Simulation summary

silicon (Si), pair made of N at a substitutional site and Au at a substitutional site (NSi–AuSi), charge -1, spin 1/2, about Cs symmetry, nucleus: Au with 3 Si at 2.36 to 2.38 Å, part of the defect and with the most spin; HSE06 (remark: transition-metal guests' couplings missed their lab check; the orbital term is left out, and may be large); ¹⁹⁷Au hyperfine A-tensor eigenvalue closest to zero: -4.17 MHz; A(¹⁹⁷Au) principal value (second largest in magnitude): -59.8 MHz; largest-magnitude principal value of the ¹⁹⁷Au hyperfine tensor: -71.4 MHz; core-polarization part of the isotropic ¹⁹⁷Au hyperfine coupling: -6.71 MHz
beta-silicon nitride, Au-for-Si substitution (AuSi), charge 0, spin 1/2, about C1 symmetry, nucleus: Au with 4 N at 1.95 to 2.14 Å, part of the defect, 2.14 Å from the atom with the most spin; HSE06 (remark: transition-metal guests' couplings missed their lab check; the ground state is unsure; the orbital term is left out, and may be large); ¹⁹⁷Au hyperfine A-tensor eigenvalue closest to zero: -88.3 MHz; A(¹⁹⁷Au) principal value (second largest in magnitude): -132 MHz; largest-magnitude principal value of the ¹⁹⁷Au hyperfine tensor: -151 MHz; core-polarization part of the isotropic ¹⁹⁷Au hyperfine coupling: -44.4 MHz